Computed values

crystal, space group, system, functional, remark, result, expt.
chalcopyrite lithium aluminum ditelluride(110) surface, -, 15.7 Å film, DFT (r2SCAN), -, IP 5.94 eV, -
K2NiF4-type potassium tetrafluorocobaltate(II), -, -, DFT-PBEsol, -, net magnetic moment μ 0.43 μ_B/atom, -
Al3GaTe10, "Cm, no. 8", -, rev-vdW-DF2, -, formation energy per atom -0.29 eV/atom, -
TaNbN2(100) surface, "Imm2, no. 44", 4.3 Å film, hybrid DFT (HSE06), -, vacuum work function 4.93 eV, -
KNO2, P21/c, "(010) surface, 9.5 Å film", hybrid DFT (HSE06), -, surface energy per unit area 0.20 J/m^2, -
MgZnSn2As4, "I-4, no. 82", "Ga_Sn defect (site 1 of 2), 1 in 10", hybrid DFT (HSE06), -, ΔE_sub 0.30 eV, -
Zr2TiO6(001) surface, "P42/mnm, no. 136", 14.1 Å film, DFT (r2SCAN), -, EA 1.81 eV, -
Sc6Ir5, "Immm, no. 71", -, BEEF-vdW, -, electronic DOS in a window of about ±0.4 eV centered on the Fermi energy 0.438 states/eV per atom, -
zinc-blende aluminium nitride, -, "Ru_Al defect, 3.7% Ru", PBEsol0, "doubtful: the moment doesn't fit the electron count, so bands are partly filled on this k-mesh", theoretical largest energy gap near the Fermi level 1.593 eV; theoretical gap between the highest occupied and lowest unoccupied levels 0.000 eV; net spin magnetization integrated over the cell 0.750 μB; maximum local spin moment 0.451 μB, "undoped AlN (zinc blende, F-43m): band gap 5.34 eV (indirect)"
barium hexafluoroplumbate(IV) (BaPbF6), "R-3, no. 148", "(11-20)-oriented surface, 11.1 Å film", DFT (r2SCAN), -, IP 9.67 eV, -
Ag8In2Sn(110) surface, "C2/m, no. 12", 8.1 Å film, hybrid DFT (HSE06), doubtful: it includes the strain energy of another functional's geometry, surface energy per unit area 0.81 J/m^2, -
Ga5AlN3Sb3, Cm, "(010) surface, 11.1 Å film", hybrid DFT (HSE06), -, theoretical lowest direct bandgap 1.837 eV, -